Simulation summary

When an O atom (bonded to 1 In and 2 Ga; 2.28 Å from the defect) at interstitial H (charge -1; as H on metal; nearest metals Ga at 1.7 Å, Ga at 1.8 Å, Ga at 2.5 Å, In at 2.8 Å and Ga at 3.2 Å) in InGaZnO4 quenched into the amorphous state at 270 K ps⁻¹ is calculated with r²SCAN (remark: such values missed their lab check; a learned potential made the glass; usually not the lowest form at this charge; includes a lasting rearrangement of the glass), the quadrupole coupling C_Q of ¹⁷O is 5.38 MHz and the field-gradient asymmetry η is 0.25.